| Compound | Symmetry | System | Functional | Remark | Result |
|---|---|---|---|---|---|
| amorphous In-Ga oxide (In:Ga = 1:5) | - | Ga atom (neighbours O at 1.81, 1.86, 1.86 and 1.90 Å; H at 2.18 Å; nearest metal Ga at 2.93 Å; 2.18 Å from the defect) at interstitial H (charge 0; as H on metal; nearest metals Ga at 2.2 Å, In at 2.8 Å, Ga at 2.8 Å, Ga at 3.0 Å and Ga at 3.1 Å) | r²SCAN | a learned potential made the glass; the structure isn't a minimum in HSE06; this form is never the stable one in HSE06 | atomic s spin population ρs in the PAW sphere -0.007 electrons; p-orbital spin population in the atom's PAW sphere -0.003 electrons; d component of the site-projected spin magnetisation (PAW sphere) 0.012 electrons |
| t-hafnium oxide | - | Ti in an interstitial position | HSE06 | a lower state may be missing; less sure for a partly filled d or f shell; the host's gap may be too narrow; this method missed its lab check | (+/0) level relative to the valence band maximum 4.71 eV; donor ionization energy (+/0) 1.60 eV |
| C diffusion into the Nb(110) surface | - | 1.6 C atoms/nm², from its most stable site up to 2.15 Å deep to that 2.15 to 4.3 Å deep | r2SCAN+rVV10 + harmonic transition-state theory on rescaled rev-vdW-DF2 geometries and vibrations | - | log₁₀(k/s⁻¹) at 200 °C -5.5; log₁₀(k/s⁻¹) at 300 °C -2.2; log₁₀(k/s⁻¹) at 400 °C 0.1 |
| tetragonal Re2Al | I4/mmm | complex of one Al atom on an Re site and one Re vacancy | r²SCAN | this method missed its lab check on diffusion in compounds; a lower path may exist; uses lower magnetic states in which it wasn't relaxed | migration energy along the c axis 4.43 eV; defect formation energy plus migration barrier along the c axis, stoichiometric crystal at 300 °C 7.49 eV |
| OH-terminated amorphous TiO2 (4.1 OH nm⁻²) | - | MoCl5 adsorbed on a full inhibitor layer of butanethiol (bound by BuSH + OH* → C4H9S* + H2O; 2.7 per nm²), 1.46 nm² cell | r2SCAN+rVV10 | not checked against measurements; one patch of a glass that a learned potential made | energy of molecular adsorption, with negative values meaning bound -1.62 eV |
| surface reaction CHCHCHCHCHCHO* + O* ⟶ CHCHCHCHCHCO* + OH* on the Rh(111) slab | - | - | optB88-vdW//rev-vdW-DF2 | the same calculation in rev-vdW-DF2 missed its lab check | ETS − EIS, with the reactants adsorbed separately as the initial state 1.51 eV |
| TiN(111) surface with a full O monolayer at bulk-continuation N sites, one in three O present as O-H | - | TiCl4 adsorbed, 0.93 nm² cell | transition-state theory on optB88-vdW//r2SCAN+rVV10 | not checked against measurements | Arrhenius Ea for molecular desorption at 250 °C 0.87 eV; log10 of the molecular desorption rate constant in s⁻¹ at 150 °C 7.4; log10 of the molecular desorption rate constant in s⁻¹ at 250 °C 9.4; log10 of the molecular desorption rate constant in s⁻¹ at 350 °C 10.7; log10 of the molecular desorption rate constant in s⁻¹ at 450 °C 11.6 |
| OH-terminated amorphous Al2O3 (7.2 OH nm⁻²) | - | reaction O-H* + AsH3 → O-AsH2* + H2, 1.11 nm² cell, gas at 10 Pa | transition-state theory on HSE06-D3(BJ)//r2SCAN+rVV10 | not checked against measurements; a product has no bond to the surface, and might desorb; includes a surface proton's move; one patch of a glass that a learned potential made; the slab has a lower form | log10 of the desorption rate constant of the gaseous product in s⁻¹ at 250 °C 12.8 |